Formula, System, Method, Remark, Quadrupole coupling eQVzz/h of ⁹⁵Mo [MHz]
bixbyite In2O3, "Ga-Mo pair (Ga_In–Mo_In), charge +1, spin 1, on the In site with 6 O at a mean 2.18 Å and the In site with 6 O at a mean 2.19 Å, about C1 symmetry, nucleus: Mo with 6 O at 2.00 to 2.17 Å, part of the defect and with the most spin", PBEsol on HSE06 geometries, not checked against measurements; not a gapped ground state in this method, 5.85